Compound	Space group	System	Method	Remark	Result
hydroxylated monoclinic HfO2(-111), with 2.3 terminal OH and 2.3 bridging OH per nm²	-	band of the antisymmetric Hf-O stretch of O bonded to three Hf and Mo (mixed with the Hf-O stretch of OH bonded to two Hf; the higher in wavenumber of 2 such; one mode per cell) at the reacting site after the step O-H* + MoF6 → O-MoF5* + HF, 1.3 nm² cell	DFT (PBEsol)	not checked against measurements; other bonds also changed, which the equation doesn't show; the product may have lower forms; less sure, as it couples to atoms that were held; rough, from few k-points	infrared intensity (per cell, summed over both in-plane directions) 84 km/mol
short-circuited Ru(0001)/wurtzite AlN(0001)/Ru(0001) capacitor	-	8 cation planes thick, hcp Ru strained to fit the film, abrupt single-domain model, with 1/3 N added for each outermost cation at its top interface, polarized toward the top interface, at the interface that the polarization points toward	r2SCAN+rVV10	not checked against measurements	areal density of contacts from the film's N to the electrode's Ru 12.0 per nm²; shortest length of contacts from the film's N to the electrode's Ru 1.96 Å; mean length of contacts from the film's N to the electrode's Ru 1.97 Å; areal density of contacts from the film's Al to the electrode's Ru 16.0 per nm²; shortest length of contacts from the film's Al to the electrode's Ru 2.73 Å; mean length of contacts from the film's Al to the electrode's Ru 2.99 Å
gas-phase protolysis SiH(N(CH3)2)3 + HBr → SiHBr(N(CH3)2)2 + HN(CH3)2	-	-	PW6B95-D3(BJ)//ωB97X-D3(BJ)	-	reaction enthalpy at 298 K -41.2 kJ/mol
HZO (HfZrO4)	Pc	point defect Si_Hf, total magnetic moment 0 μB for q = 0 and 1 μB for q = -1, metastable configuration at q = 0	hybrid DFT (HSE06)	from an extrapolated curve; such values missed their lab check	relaxation energy (charge -1, from the geometry of charge 0) 1.69 eV; Huang Rhys factor (charge -1, from the geometry of charge 0) 57
Co_i in amorphous Al2SiO5	-	charge state -1, E_F at midgap, averaged over the lowest-energy site of each cell	PBEsol on r2SCAN geometries	not checked against measurements; a learned potential made the glass	solution energy (against bulk Co) 4.48 eV; solution energy (against a free Co atom) -1.34 eV
gaseous GeCl2(NH2)	-	name: amidodichlorogermanium	binary-encounter-Bethe (BEB) theory on Hartree-Fock orbitals with an ωB97M-V threshold	this method missed its lab check	peak total electron-impact ionization cross section 11.6 Å²
the reaction SiCl3N(C(CH3)(NCH(CH3)2))(CH(CH3)2)* → iPr-amd* + SiCl3* on Ni/Si-terminated NiSi(010) (axes b < a < c)	-	iPr-amd: N,N'-diisopropylacetamidinate	RPBE//rev-vdW-DF2	the path may rise further; may include a sideways shift of the top layer, which this method favours; only an estimate, as no saddle converged	energy of the transition state relative to the gas-phase reactant 2.22 eV
O vacancy with added N near the interface of nitrided SiO2 on the polar faces of 4H-SiC	-	0.9 Å into the amorphous SiO2 from interface 1, the Si face, (0001), of 4H-SiC against nitrided SiO2	HISS	one site in one model; its rebonding leaves an atom further out short of a bond; the same calculation in HSE06 missed its lab check	transition level above valence band of 4H-SiC (+1/0) 0.18 eV
S-covered Rh(111) at a coverage of 12.1 S atoms/nm², starting from the clean surface	-	0.75 nm² surface cell	RPBE//r2SCAN+rVV10	a rebuilt layer, which a real surface needn't reach; r2SCAN+rVV10 missed its lab check on level shifts; r2SCAN+rVV10's magnetism here may be an artefact	work function 4.74 eV; change in work function from the unmodified surface -0.25 eV
C on O's site with added H near the interface of amorphous Al2O3 on amorphous InGa3Zn2O8	-	1.8 Å into the amorphous InGa3Zn2O8 from interface 1	hybrid DFT (HSE06)	one site in one model; one charge is only metastable; the glass itself may hold the carrier; the passivant doesn't stay bonded at the defect; includes a wider rearrangement of the stack; an unsure charge correction; this method missed its lab check	transition level above valence band of amorphous InGa3Zn2O8 (+7/+5) 3.61 eV; transition level above valence band of amorphous InGa3Zn2O8 (+7/-1) 3.11 eV
a-BN (sp²)	-	reaction B-N + H2S → B-SH + H-N of one molecule with one B-N bond, bond selected as typical, B–N distance 1.51 Å, first shell of 3 N for the attacked B and 3 B for the leaving N, B–N–B angles involving the bond 102°, 125°	transition-state theory on r2SCAN+rVV10	not checked against measurements; the glass is a bond-switching model; the highest of 3 saddles; rough, as the saddle's unstable mode wasn't resolved; a higher saddle may lie on the way; no tunnelling or back reaction	log10 of the prefactor in s⁻¹ (including the zero-point term, 900 °C) 12.1
a-InZnO (In:Zn = 1:5)	-	Zn atom (bonded to 4 O at 1.93 to 2.06 Å), quenched sample no. 5, free of defects	DFT (r2SCAN)	such values missed their lab check; a learned potential made the glass	quadrupole coupling C_Q of ⁶⁷Zn -18.7 MHz; field-gradient asymmetry η 0.19
amorphous In-Ga-Zn-O (In:Ga:Zn = 2:1:1)	-	O atom (bonded to 3 In; 2.47 Å from the defect) at an O vacancy holding two H (charge 0; as two H on metals; the missing O was bonded to 1 In, 2 Ga and 1 Zn; nearest metals Ga at 1.7 Å, Zn at 1.8 Å, In at 2.2 Å, Ga at 3.1 Å and In at 3.7 Å)	LAK on r2SCAN geometries	such values missed their lab check; a learned potential made the glass	quadrupole coupling C_Q of ¹⁷O 5.20 MHz
amorphous phase of GeO2	-	one triplet O2 molecule, at one cell's bottleneck, in a ring of 8 Ge and 8 O atoms, centred 2.1 Å from the nearest atom of the undisturbed glass, closest contact O to O 2.54 Å	PBE0-D3(BJ) on r2SCAN+rVV10 geometries	not checked against measurements; a learned potential made the glass; the search can miss sites where the gas takes an electron or reacts	barrier to permeation (highest point of the easiest path through the glass, relative to the free gas) 0.62 eV; barrier to diffusion (highest point of the easiest path through the glass, relative to the lowest site) 0.82 eV
added oxygen atom in amorphous Ru50Ti50	-	average over simulation cells, without tunneling correction	PBEsol + harmonic transition-state theory on rescaled r2SCAN geometries and vibrations	not checked against measurements; for H in metallic glasses such barriers are mostly above the measured ones; a learned potential made the glass; may be off by several orders of magnitude	log10 of the diffusivity in m²/s (25 °C) -36.1; log10 of the diffusivity in m²/s (100 °C) -30.2; log10 of the diffusivity in m²/s (400 °C) -19.7
unpassivated diamond (100) 2×1 with symmetric dimers	-	surface C atom (bonded to 3 C, and to Si of the adsorbate; 0.2 Å above the adsorbate-free surface's top heavy atom) beside reacted SiMe3(NMe2) (split into C4H12NSi (on C) and CH3 (on C)), adsorbate coverage of 0.99 per nm²	r2SCAN on r2SCAN+rVV10 geometries	other products may be lower	Bader charge of C (ground state) -0.63 e; Bader charge of C (with the core hole, counting its charge) -1.17 e
amorphous In-Ga-Zn oxide (In:Ga:Zn = 2:3:1)	-	Ga atom (bonded to 4 O; 3.06 Å from the defect) at interstitial H (charge -1; as H on metal; nearest metals Ga at 1.7 Å, Zn at 1.8 Å, Ga at 2.7 Å, Ga at 3.1 Å and In at 3.2 Å)	HSE06 on r2SCAN geometries	such values missed their lab check; a learned potential made the glass; usually not the lowest form at this charge	quadrupole coupling C_Q of ⁷¹Ga 25.1 MHz
complex of one oxygen vacancy and 2 fluorine atoms near the a-La2O3/a-SiO2 interface	-	depth in a-La2O3 = 0.5 Å, relative to interface 1	DFT (r2SCAN)	one site in one model; not checked against measurements	binding energy (positive if bound) relative to 2 free F atoms (charge 0 before and after) 12.24 eV; binding energy (positive if bound) relative to 2 free F atoms (Fermi level at mid-gap of amorphous La2O3) 12.24 eV; binding energy (positive if bound) relative to 2 free F atoms (Fermi level at the CBM of amorphous La2O3) 13.88 eV
scandium trialuminide (Al3Sc)	Pm-3m	random substitution of aluminum by rhodium, defect-to-lattice-site ratio 2.9:100, corresponding to 4% of the aluminum positions	r2SCAN on PBEsol geometries	-	rough share of the projected density of states at the Fermi level (on Sc) 64 %; rough share of the projected density of states at the Fermi level (on Al) 25 %; rough share of the projected density of states at the Fermi level (on Rh) 12 %
AlCTi2	P63/mmc	He bound to the Al vacancy, He coordinated by 3 Ti, vacancy formation energy included, He referenced to He gas and removed Al to elemental Al	RPBE on rescaled r2SCAN geometries	not checked against measurements	solution energy (without zero-point energy) 3.57 eV; solution energy (with zero-point energy from r2SCAN) 3.62 eV
aqueous-phase acidic Si–F hydrolysis with H3O⁺ in a Si(SiH3)3–F cluster representing silicon after halogen etching	-	with 2 extra water molecules treated explicitly, 1 mol L⁻¹ etchant, direct pathway involving no adduct	r2SCAN-D4/SMD//B3LYP-D4	this method missed its lab check; probably too high, as the hydronium must stay beside the bond	Gibbs energy barrier at 25 °C (largest rise from the reactants or any minimum reached first) 81.8 kJ/mol; log10 of the Eyring rate per bond in s⁻¹ (25 °C, 1 mol/L of etchant) -1.5
MgZn7Se8	F-43m	Ge on Mg's site, an ordered alloy	DD-RSH-CAM	-	zero phonon line (hole capture at charge +1) 1.68 eV; relaxation energy (hole capture at charge +1) 0.62 eV; mean phonon energy (hole capture at charge +1) 23 meV; lower bound on the Huang Rhys factor (hole capture at charge +1) 27.0; classical barrier to nonradiative capture (hole capture at charge +1) 0.46 eV; emission peak if radiative (hole capture at charge +1) 1.06 eV
a-GaZnO (Ga:Zn = 1:1)	-	Zn atom (bonded to 4 O; 3.32 Å from the defect) at interstitial H (charge -1; as H on metal; nearest metals Zn at 1.6 Å, Zn at 1.8 Å, Ga at 3.1 Å, Ga at 3.1 Å and Zn at 3.3 Å)	DFT (r2SCAN)	such values missed their lab check; a learned potential made the glass; usually not the lowest form at this charge	quadrupole coupling C_Q of ⁶⁷Zn -21.4 MHz; field-gradient asymmetry η 0.54
h-BN-like Al0.75Sc0.25N with 6.25% Zr and 2.08% compensating vacancies on the cation sublattice, constrained to be planar	-	lattice-matched in plane to wurtzite (0001), biaxially strained by -1%, one SQS supercell (Al32Sc12Zr3N48)	DFT (r2SCAN)	not checked against measurements	lattice constant a 3.246 Å; lattice constant c 4.583 Å